Computed values

Calculations on the Σ99 (557)[1-10] symmetric tilt grain boundary in diamond-cubic C with DFT (PBEsol) (remark: from thin grains and few k-points, so it can be tenths of an eV off; a lower structure may exist; the cell has a built-in field) yield an E_HO − E_VBM(bulk) of -0.26 eV and a lowest unoccupied state relative to the bulk CB minimum of -0.21 eV.